compound & space group & system & theory & result & observed \\
\hline
Cu2Hg2Zn & I4/mmm & - & r2SCAN & density 12.28 g/cm³; energy above the convex hull of competing phases 139 meV/atom; total density of states (TDOS) at EF 0.24 per eV per atom & - \\
Tc3As & C2/m & - & PBEsol & density 11.03 g/cm³; energy above the convex hull of competing phases 42 meV/atom; total density of states (TDOS) at EF 0.64 per eV per atom & - \\
ScTi₂Al₃ & Cmmm, No. 65 & - & PBEsol & density 3.66 g/cm³; energy above the convex hull of competing phases 46 meV/atom; total density of states (TDOS) at EF 1.00 per eV per atom & - \\
Lu₁₅UW₇SbO₄₈ & P1, No. 1 & - & r2SCANh & density 9.64 g/cm³; energy above the convex hull of competing phases 33 meV/atom & - \\
RaCO₃ & Pmmn, No. 59 & - & r2SCAN+rVV10 & density 6.78 g/cm³; energy above the convex hull of competing phases 14 meV/atom; cohesive energy per atom 5.97 eV atom⁻¹ & - \\
TlZnRhSe₃ & R3m, No. 160 & - & r2SCAN & density 7.33 g/cm³; energy above the convex hull of competing phases 19 meV/atom; cohesive energy per atom 3.36 eV atom⁻¹ & - \\
LiBe2GaSe4 & I-4 & - & r2SCAN & density 4.32 g/cm³; energy above the convex hull of competing phases 32 meV/atom; cohesive energy per atom 3.73 eV atom⁻¹ & - \\
HfSn2O6 & P42/mnm & - & r2SCAN & density 7.69 g/cm³; energy above the convex hull of competing phases 34 meV/atom; cohesive energy per atom 5.80 eV atom⁻¹ & - \\
ordered Ba₄Mg₀.₅Zn₀.₅MnPd₄ & P2/m, No. 10 & - & r2SCAN+rVV10 & density 5.47 g/cm³; energy above the convex hull of competing phases 49 meV/atom; cohesive energy per atom 3.65 eV atom⁻¹; total density of states (TDOS) at EF 0.47 per eV per atom & - \\
ordered K₀.₅Li₀.₅C & Pmmn, No. 59 & - & r2SCAN & density 1.75 g/cm³; energy above the convex hull of competing phases 68 meV/atom; cohesive energy per atom 4.41 eV atom⁻¹ & - \\
Mg₄NiO₅ & Ama2, No. 40 & - & r2SCAN+U & density 4.16 g/cm³ & - \\
Cu₂Al₂HTe₄ & C2, No. 5 & NSP calculation & r2SCAN+rVV10 & density 5.38 g/cm³; cohesive energy per atom 3.33 eV atom⁻¹; total density of states (TDOS) at EF 0.501 per eV per atom & - \\
La₄Y₂O₉ & C2/m, No. 12 & - & r2SCAN & density 6.29 g/cm³; energy above the convex hull of competing phases 34 meV/atom; cohesive energy per atom 7.01 eV atom⁻¹ & - \\
Cu₉Hg₄Be₃Ge₄Te₂₀ & I4̄, No. 82 & - & r2SCAN & density 6.40 g/cm³; energy above the convex hull of competing phases 30 meV/atom; cohesive energy per atom 2.90 eV atom⁻¹; total density of states (TDOS) at EF 0.18 per eV per atom & - \\
CsSnSe₂S & P1̄, No. 2 & - & r2SCAN+rVV10 & density 4.60 g/cm³; energy above the convex hull of competing phases -8 meV/atom; cohesive energy per atom 3.39 eV atom⁻¹ & - \\
W₂CoGa & P4/nmm, No. 129 & - & r2SCAN & density 14.24 g/cm³; energy above the convex hull of competing phases 152 meV/atom; cohesive energy per atom 5.82 eV atom⁻¹; total density of states (TDOS) at EF 0.38 per eV per atom & - \\
Cs4Mg3H10 & I4/mmm & - & r2SCAN+rVV10 & density 3.62 g/cm³; energy above the convex hull of competing phases 38 meV/atom; cohesive energy per atom 2.21 eV atom⁻¹ & - \\
C40 NbSi2 & P6422 & - & r2SCAN & density 5.67 g/cm³; energy above the convex hull of competing phases -125 meV/atom; cohesive energy per atom 5.78 eV atom⁻¹; total density of states (TDOS) at EF 0.34 per eV per atom & density 5.7 g/cm³ (hexagonal, 298 K) \\
CsAg₂VO₄ & I4̄2m, No. 121 & - & r2SCAN+rVV10 & density 5.89 g/cm³; energy above the convex hull of competing phases 33 meV/atom; cohesive energy per atom 4.56 eV atom⁻¹ & - \\
Li₂SrBr₄ & P1̄, No. 2 & - & r2SCAN & density 3.43 g/cm³; energy above the convex hull of competing phases 25 meV/atom; cohesive energy per atom 3.48 eV atom⁻¹ & - \\
Hf₃PbB & Pm3̄m, No. 221 & - & r2SCAN & density 12.86 g/cm³; energy above the convex hull of competing phases 134 meV/atom; cohesive energy per atom 5.94 eV atom⁻¹; total density of states (TDOS) at EF 0.52 per eV per atom & - \\
HfTe₅ & Cmcm, No. 63 & - & r2SCAN+rVV10 & density 6.72 g/cm³; energy above the convex hull of competing phases -13 meV/atom; cohesive energy per atom 3.70 eV atom⁻¹; total density of states (TDOS) at EF 0.04 per eV per atom & density 6.858 g/cm³ (X-ray lattice constants) \\
HfPt₅Ge & P4/mmm, No. 123 & - & r2SCAN & density 17.88 g/cm³; energy above the convex hull of competing phases -41 meV/atom; cohesive energy per atom 6.42 eV atom⁻¹; total density of states (TDOS) at EF 0.12 per eV per atom & - \\
Tb₄O₄(O₂)Cl₂ & R3̄m, No. 166 & - & HSE06 & density 6.31 g/cm³; energy above the convex hull of competing phases 63 meV/atom & - \\